Simulation summary

When an In atom (bonded to 5 O; 2.76 Å from the defect) at interstitial H (charge -1; as a hydroxyl; nearest metals Zn at 2.3 Å, Ga at 2.3 Å, In at 2.6 Å, In at 2.8 Å and In at 2.8 Å) in low-density non-crystalline InGaZnO₄ (mass density 4.75 g/cm³) is calculated with HSE06 on r²SCAN geometries (remark: such values missed their lab check, which had only other elements; a learned potential made the glass; it may ionize in a larger cell; metals trap two of the electrons, and in HSE06 such forms are almost never as stable as charge +1; includes a lasting rearrangement of the glass), the QCC C_Q for In-115 is 234 MHz.